Simulation summary

AuPS2 [Cm, monoclinic] by r2SCAN+D3(BJ) => a-axis lattice constant 11.52 Å, lattice constant b 3.585 Å, lattice parameter c 4.294 Å, density 5.616 g/cm³, nearest-neighbor distance averaged over all atoms 2.086 Å, angle between the a and c axes of the conventional cell 103.2 °
Mg3N2 [P63/mmc], -2.25% biaxial strain in the (0001) plane by HSE06 => a-axis lattice constant 3.376 Å, lattice parameter c 12.19 Å, density 2.786 g/cm³, nearest-neighbor distance averaged over all atoms 2.046 Å, shortest N nearest-neighbour distance 1.949 Å, first-shell N bond distance (max.) 2.178 Å [experiment: unstrained Mg3N2 (Ia-3): density = 2.71 g/cm³ (specific gravity)]